First-principles data

| Crystal | System | Method | Remark | Forward activation barrier starting from the adsorbed reactant [eV] | TS energy relative to separated reactants [eV] | Ea,rev (from the adsorbed products) [eV] |
|---|---|---|---|---|---|---|
| CaF2 (111) | ligand transfer F* + TiCl4 → Cl* + TiFCl3, which hands Cl to a top Ca atom (originally bonded to 7 F), periodic surface cell, 1.52 nm² in area | r²SCAN+rVV10 | this method missed its lab check on barriers; a higher saddle may lie on the way | 0.59 | -0.56 | 0.99 |